Simulation summary

TaWS₃Te [P3m1], vanadium dopant on a Ta site, site fraction 1/4; r²SCAN+D3(BJ); substitutional energy: 0.66 eV
(0001) hcp Ni surface [P6₃/mmc], slab thickness = 8.2 Å; DFT (PBE); E_surf: 1.83 J/m^2 [experiment: Ni (Fm-3m): mean surface energy 1.94 J/m² (at melting point, in vacuum, zero creep)]
(110) Heusler Co₂FeSi surface, slab thickness = 7.9 Å; DFT (PBE); degree of spin polarisation around E_F: -20.73 %; maximum local spin moment: 2.929 μ_B
Cu₁₅Al₄ [P4/mmm], Zn_Al (site 2 of 2), x_Zn = 25%; r2SCAN meta-GGA; unit-cell edge length a: 3.614 angstrom; unit cell dimension c: 17.85 angstrom; average distance from the impurity site to the 12 nearest atoms: 2.570 angstrom; volume change per atom: -0.279 %
In5GaN3As3 [P31m]; DFT-LDA; ΔH_f: 0.04 eV/atom
Na₆AgAuO₂ [Fm3̄m]; DFT (PBE); hole eff. mass (directional harmonic avg.): 0.464 m₀; enthalpy of mixing ΔH_mix from the Pm3̄m end members Na₃AuO and Na₃AgO: 0.066 meV atom⁻¹
(010) WP₂ surface [Cmc2₁], slab thickness = 5.6 Å; SevenNet-l3i5 (machine-learned potential); E_surf: 0.61 J/m^2
(010) ordered GeS₀.₅Te₀.₅ surface [Cm], slab thickness = 8.1 Å; HSE06@PBE; calculated direct gap E_g,dir: 1.598 eV
(110) CoCuAl₂ surface [P4/mmm], slab thickness = 12.2 Å; DFT-LDA (remark: doubtful); work function Φ: 4.79 eV
LiZn [Fd3̄m]; DFT-LDA; N(E) within ~0.2 eV of E_F: 0.293 states/eV per atom; Fermi velocity averaged over the Fermi surface: 10.31 10⁵ m/s
(101̄0) WC surface [P6₃mc], slab thickness = 10.8 Å; DFT (PBE); work function Φ: 4.35 eV [experiment: WC (P-6m2): work function 3.6 eV (Richardson constant 2.7 A/cm2K2)]
MgCdZnCuO₄ [Pm]; SevenNet-l3i5 (machine-learned potential); arithmetic mean of the Voigt and Reuss shear moduli: 25.26 GPa; E_Hill: 69.99 GPa; largest normal-mode wavenumber at the simulation cell's Brillouin-zone center: 537.7 cm-1; ν_H: 0.385; speed of sound (longitudinal, polycrystalline): 5.134 km s⁻¹; transverse sound velocity v_t of the polycrystalline aggregate: 2.217 km s⁻¹
Ga2NAs [P3m1], (11-20) surface, 5.4 Å film; DFT (PBE); ionization potential (IP): 5.06 eV
FeSb₃ [Im3̄], neutral Fe_Sb, 32-atom supercell, Fe-rich conditions; DFT (PBE); E_form: 2.42 eV
GeTiO3, sheet; DFT (PBE); ionization potential (IP): 5.69 eV
(100) orthorhombic NiGe surface [Pnma], slab thickness = 7.9 Å; DFT (PBEsol) (remark: doubtful: it includes the strain energy of another functional's geometry); E_surf: 2.13 J/m^2